First-principles data

According to PBEsol on HSE06 geometries, a La–C defect pair (La$_\text{Hf}$–C$_\text{O}$) in baddeleyite-type HfO$_{2}$ (charge 0, spin 1/2, on the O site with 4 Hf at a mean 2.20 Å, about C1 symmetry, nucleus: Hf with 6 O at 2.02 to 2.21 Å and 1 C at 2.49 Å, 2.49 Å from the atom with the most spin) has a net spin on the atom (in its Voronoi cell) of 0.058 electrons.
According to LAK on r2SCAN geometries, a Zn atom (bonded to 4 O; 2.39 Å from the defect) (the higher in coupling of 2 such) at interstitial H (charge -1; as a hydroxyl; nearest metals Zn at 2.4 Å, Zn at 2.4 Å, Zn at 2.4 Å, Zn at 2.7 Å and Ga at 2.9 Å) in amorphous oxide of Ga and Zn in the atomic ratio 1:2 (remark: such values missed their lab check; a learned potential made the glass; it may ionize in a larger cell; metals trap two of the electrons, and in HSE06 such forms are almost never as stable as charge +1; includes a lasting rearrangement of the glass) has a quadrupole coupling C_Q of ⁶⁷Zn of 38.3 MHz.
At the r2SCAN level, the Al_Ru–Ti_Ru defect pair in Ru (No. 194) (96-site supercell, 2.79 Å apart, on lattice sites 2.71 Å apart, sharing 4 host neighbours) shows a shortest Ti-Ru distance of 2.64 Å and a displacement of Ti off the lattice site of 0.03 Å.
According to optB88-vdW//rev-vdW-DF2, SiH$_{3}$CH$_{3}$* → SiH$_{2}$CH$_{3}$* + H* on the Si-terminated TaSi$_{2}$(10-12) surface with 7.9 CH$_{3}$/nm² preadsorbed (1.53 nm² cell) (remark: the same calculation in rev-vdW-DF2 missed its lab check on clean surfaces' barriers; the surface itself rearranges; the layer rearranges into a higher form than its reference, and a lower one may exist; an adsorbed state may be short-lived; the layer has a lower arrangement that the search missed; counts from the reactant's rearranged layer; the top may be too high, as its layer is in a higher form than the reactant's; only an estimate, as no saddle converged) has a reverse activation barrier from the separately adsorbed products of 0.67 eV.
At the r2SCAN+rVV10 level, a free-standing (001) film of 6 cation layers cut from polar orthorhombic (Pca21) ZrO2 (polar axis c, 1×2 cell, with 2 × (OH⁻ added on the positive face and H⁺ added on the negative face), doped with 1 Ba for Zr and 1 O vacancy per 53 Å² cell, dopants in the outermost cation layer at the polarization's positive face) (remark: not checked against measurements; includes a lasting rearrangement of the host; sensitive to the arrangement of H; the k-mesh can miss a band edge) shows an ionisation energy (polarization's positive face) of 6.75 eV, an ionisation energy (polarization's negative face) of 5.54 eV, an electron affinity (polarization's positive face) of 2.91 eV, an electron affinity (polarization's negative face) of 1.70 eV and a computed band gap (counting any surface states) of 3.8 eV.
At the harmonic transition-state theory on rev-vdW-DF2 level, Al/Ru-terminated RuAl(110): AlH$_{2}$(N(CH$_{3}$)$_{2}$)* -> AlH$_{2}$* + N(CH$_{3}$)$_{2}$* (remark: this method missed its lab check on barriers) shows a log10 of the forward rate constant in s⁻¹ (200 °C) of 0.4, a log10 of the forward rate constant in s⁻¹ (300 °C) of 2.2, a log10 of the forward rate constant in s⁻¹ (400 °C) of 3.6, a log10 of the backward rate constant in s⁻¹ (300 °C, per site at unit coverages) of 10.9 and a log10 of the reaction probability per collision from the gas (300 °C) of 0.0.
At the r2SCAN level, an O atom (bonded to 4 In; 2.68 Å from the defect) at interstitial H (charge -1; as H on metal; nearest metals In at 1.7 Å, In at 2.0 Å, In at 3.1 Å, In at 3.5 Å and Ga at 3.7 Å) in amorphous In-Ga-Zn oxide (In:Ga:Zn = 10:1:1) (remark: not checked against measurements; a learned potential made the glass; usually not the lowest form at this charge; without the cell's charged background, about 0.2 eV higher per unit of positive charge; with the core hole its sign may differ) shows an initial-state O 1s binding-energy shift (relative to its element's mean in the defect-free film) of 0.22 eV and an initial-state O 1s binding-energy shift (relative to the same atom without the defect) of -0.40 eV.
At the r2SCAN level, an In atom (bonded to 6 O; 3.98 Å from the defect) at an O vacancy with one H 4.4 Å away (charge +1; as H on metal; the missing O was bonded to 1 In and 2 Ga; the metals nearest to the vacant site are Ga at 2.1 Å, Ga at 2.5 Å, In at 2.7 Å, In at 3.1 Å and Ga at 3.2 Å) in amorphous oxide of In and Ga in the atomic ratio 2:1 (remark: such values missed their lab check, which had only other elements; a learned potential made the glass) shows a quadrupole coupling C_Q of ¹¹⁵In of 124 MHz and a field-gradient asymmetry η of 0.54.
At the r2SCAN+rVV10 level, the reaction Cr* + 3 F* + H(Me2amd)(g) → Cr vacancy + CrF2(Me2amd)(g) + HF(g) (Me2amd = N,N'-dimethylacetamidinate) at a top Cr atom (originally bonded to 5 F) on CrF3(01-12) at its fivefold site (1.27 nm² cell) (remark: this method missed its lab check on which materials etch; includes a rearrangement of the surface) shows an overall reaction energy per atom removed of 5.91 eV.
According to harmonic transition-state theory on optB88-vdW//rev-vdW-DF2, the reaction Si2Cl6* → 2 SiCl3* on Co/Si-terminated CoSi(100) precovered with 3.4 CO per nm² (1.17 nm² cell) (remark: the same calculation in rev-vdW-DF2 missed its lab check on clean surfaces' barriers; only an estimate, as no saddle converged; may be too fast, as any rise to the separated fragments isn't counted) has a log10 of the forward rate constant in s⁻¹ (200 °C) of 3.0, a log10 of the forward rate constant in s⁻¹ (300 °C) of 4.7 and a log10 of the forward rate constant in s⁻¹ (400 °C) of 5.9.
At the r2SCAN+rVV10 level, the reaction CH3* + H* → CH4(g) (recombinative desorption) at two bonded surface atoms (Al-CH3 and As-H) on (110)-oriented AlAs surface, otherwise free of adsorbates (1.36 nm² cell) shows a zero-point correction to the activation barrier of -0.06 eV and a zero-point correction to the reaction energy (to the separated products) of 0.05 eV.
According to ωB97M-V/C-PCM//B3LYP-D4, the aqueous cleavage of the Si-Ge bond of SiH2(GeH3)-GeH3 (a cluster model of SiGe) by HF (1 further explicit water, etchant at 1 mol/L, associative path) (remark: this method missed its lab check; no saddle was found, so a constrained structure stands in for it; in ωB97M-V/SMD it lies below a neighboring minimum, so is no barrier from that side) has a Gibbs energy of the first transition state relative to the separated reactants (Si-F forms and H transfer, 25 °C) of 155.5 kJ/mol.